## ReSnS2Se2 (P3m1), -2% biaxial strain in the (0001) plane
LDA results
theoretical bandgap: 0.00 eV

## 1T-TaS2, -1% uniaxial strain along [1-100]
PBE+D3(BJ) results
theoretical bandgap: 0.00 eV